Calculated properties

PBEsol on r²SCAN+rVV10 geometries gives an unsupported (010) nanosheet comprising 6 cationic layers of orthorhombic Pca21-ZrO2 (polar axis [001], bare (2×1) slab, 1 Sr on Zr sites and 1 oxygen vacancy per 54 Å², dopants in the topmost cation layer) (remark: the same calculation in r2SCAN+rVV10 missed its lab check; includes a rearrangement of a face with the dopants in the middle) a segregation energy from the film's middle (negative if favorable) of -0.714 eV per Sr. one-shot HSE06 on r²SCAN+rVV10 orbitals and geometries predicts that a free-standing (101) film of 6 cation layers cut from tetragonal (P42/nmc) ZrO2 (indexed on a 3.6 × 3.6 × 5.2 Å cell, with 2 H2O taken up on each face, doped with 1 Al for Zr and 1 interstitial H per 45 Å² cell, dopants in the middle layers) (remark: not checked against measurements; the doped film is only metastable; sensitive to the arrangement of H; the k-mesh can miss a band edge) has an ionisation energy (face with the higher vacuum level) of 7.56 eV, an ionisation energy (face with the lower vacuum level) of 7.44 eV, an electron affinity (face with the higher vacuum level) of 1.89 eV, an electron affinity (face with the lower vacuum level) of 1.78 eV and a theoretical band gap (counting any surface states) of 5.67 eV. DD-r²SCAN predicts that a pair made of substitutional platinum and substitutional boron in diamond cubic Si (μ_tot(q = 0) = 1 μB, μ_tot(q = -1) = 0 μB) has a mass-weighted displacement ΔQ between the charge states (0/-1) of 1.19 amu^½ Å and a largest displacement of an atom between the charge states (0/-1) of 0.07 Å. r²SCAN+rVV10//rev-vdW-DF2 gives cyclo[CH2CH2CH2CH2CH2] adsorbed on Si/Ti-terminated C54-TiSi2(131) (axes a < b < c) (remark: the same calculation in rev-vdW-DF2 missed its lab check on binding energies) a harmonic free energy of adsorption at 10 Pa (200 °C) of 0.40 eV, a harmonic free energy of adsorption at 10 Pa (300 °C) of 0.66 eV and a harmonic free energy of adsorption at 10 Pa (400 °C) of 0.91 eV. optB88-vdW//rev-vdW-DF2 gives the reaction Si2H6(a) + Cl(a) → SiH3SiH2(a) + HCl(a) on Si-terminated (112) tetragonal WSi2 precovered to 8.0 Cl per nm² (in-plane cell area 1.24 nm²) (remark: the same calculation in rev-vdW-DF2 missed its lab check on clean surfaces' barriers; the layer has a lower arrangement that the search missed; the barrier may be too high, as the path starts above the reactants' lowest state; the surface itself rearranges; the layer rearranges into a higher form than its reference, and a lower one may exist; may include a further rebuilding of the surface) an energy of the transition state less that on the clean surface, both relative to the gas of 1.65 eV. B3LYP-D4/C-PCM predicts that cleavage of the Si–C bond in Si(OH)3-CH3, a molecular model of low-k organosilicate glass, by the HF2⁻ ion in water (without additional explicit water molecules, etchant 1 mol L⁻¹, associative route) (remark: this method missed its lab check; B3LYP-D4 and ωB97M-V disagree, so the saddle may be misplaced; with so few waters the barrier may be far off) has a Gibbs energy rise at 25 °C (between the two points that set ωB97M-V's barrier) of 174.5 kJ/mol. HSE06 on r²SCAN geometries predicts that an O atom (bonded to 3 In and 1 Ga; 2.99 Å from the defect) at interstitial H (charge -1; as H on metal; nearest metals In at 1.8 Å, Ga at 2.9 Å, Ga at 3.0 Å, Ga at 3.2 Å and Ga at 3.3 Å) in In-Ga-O in the amorphous phase (In:Ga at. ratio 1:1) (remark: such values missed their lab check; a learned potential made the glass; usually not the lowest form at this charge) has a quadrupole coupling C_Q of ¹⁷O of -0.80 MHz. HISS + transition-state theory with a kT/h prefactor gives an O vacancy near the interface of HfO2 on Ge(001) (0.4 Å into the amorphous HfO2 from interface 1, the upper (001) face of Ge against HfO2, total charge 0, reaction: the O vacancy + H2 → 2 H on its cations) (remark: one path at one site in one model; the bonds that change differ from those named; not checked against measurements) a log10 of the zero-point-corrected forward rate per second (at 125 °C) of -8.4, a log10 of the zero-point-corrected forward rate per second (at 400 °C) of 0.5, a log10 of the zero-point-corrected reverse rate per second (at 125 °C) of -14.1 and a log10 of the zero-point-corrected reverse rate per second (at 400 °C) of -2.8. r2SCAN gives brittle cleavage on a (10-10) plane containing an interstitial nickel layer in Al1 N1 (space group P63mc, hexagonal) (wurtzite (B4), planar density of Ni: 1.62 at./nm² (1 per 4 planar primitive cells), electrically neutral cell, cut through the 1.79 Å interlayer gap, termination: Al and N on both sides, Ni in the crystal, pre-cleavage) a Bader charge of Ni of -0.40 e, a shortest Ni-N distance of 1.94 Å and an expansion normal to the sheet of 0.09 Å. transition-state theory on RPBE//r²SCAN+rVV10 predicts that the reaction SiCl4(g) → SiCl3* + Cl* (dissociative adsorption) at the two atoms of one dimer (bare Ge and bare Ge) on otherwise Cl-covered Ge(001) with a (2×1) reconstruction (A = 2.56 nm² per surface cell) (remark: r2SCAN+rVV10 missed its lab check on barriers) has a log10 of the rate of crossing the barrier in s⁻¹ (from the gas at 1 Torr, per free site, 300 °C) of -11.4, a log10 of the rate of crossing the barrier in s⁻¹ (from the gas at 1 Torr, per free site, 400 °C) of -9.5 and a log10 of the rate of crossing the barrier in s⁻¹ (from the gas at 1 Torr, per free site, 500 °C) of -8.1. rev-vdW-DF2 gives bilayer GaSe-structure Ga2SeTe in AbbA CbbC stacking with Se faces meeting at the interface (Te-Ga-Ga-Se below, Se-Ga-Ga-Te above) (stacking order: bottom → top, anions: uppercase) (remark: not checked against measurements) an interlayer shear mode of rigid layers of 15.6 cm-1 and an interlayer breathing mode of rigid layers of 22.3 cm-1. binary-encounter-Bethe (BEB) theory on G0W0 levels//ωB97X-D3(BJ) predicts that gaseous Ga(GeH3)Cl2 (name: dichloro(germyl)gallium) (remark: not checked against measurements) has a total electron-impact ionization cross section at 12 eV of 0.257 Å², a total electron-impact ionization cross section at 15 eV of 2.34 Å², a total electron-impact ionization cross section at 20 eV of 6.02 Å², a total electron-impact ionization cross section at 30 eV of 10.6 Å², a total electron-impact ionization cross section at 50 eV of 13.9 Å² and a total electron-impact ionization cross section at 70 eV of 14.2 Å². r2SCAN gives an excess carbon atom in a-TiN (lowest-energy site, averaged over cells) (remark: a most stable site has a host atom moved to another place, and a lower one may have been missed; a learned potential made the glass) a distance from C to the nearest host atom of 2.05 Å and a coordination number of C of 5.5. r²SCAN+rVV10 gives an O atom (in C5H7O2; bonded to C, and to Zr of the surface) of reacted acetylacetone (enol) (split into C5H7O2 (on Zr) and H (on O)) on hydroxylated m-ZrO2(001) at a bridging OH coverage of 7.5 nm⁻² (adsorbate coverage of 0.93 per nm²) (remark: other products may be lower) a bond length O-C of 1.28 Å, a bond length O-Zr (to the surface) of 2.13 Å and a height above the adsorbate-free surface's top heavy atom of 0.9 Å. r2SCAN gives vacancy-mediated titanium self-diffusion in C1 Ti1 (space group Fm-3m, cubic) (self-diffusion) (remark: not checked against measurements; a lower path may be missing; activation energies built on it missed their lab check) a migration barrier (in all three dimensions) of 4.82 eV. rev-vdW-DF2 gives a subsurface Si interstitial at the Mo(321) stepped surface (1.8 Si/nm², most stable site at a depth of 2.15–4.3 Å) (remark: this method missed its lab check on pure metals; metastable, as a structure with a displaced host atom lies over 1 eV lower) an absorption energy (Si taken from solid Si, negative if exothermic) of 5.23 eV and an energy relative to Si on the surface of 6.79 eV.